Calculated properties

[PBE] Sn3PbSe4 (tin lead selenide) (Pm-3m) (remark: doubtful: it includes the strain energy of another functional's geometry): mixing energy relative to PbSe and SnSe in the Fm-3m structure = 5.878 meV/atom